Simulation summary

Calculations on Ta diffusion in bulk hcp Ru with RPBE (remark: the same calculation in r2SCAN missed its lab check) yield an energy of substitutional Ta above the most favourable Ta configuration there of 0.00 eV and an excess energy of the Ta_Ru–V_Ru defect complex over the most favorable Ta state there of 2.57 eV.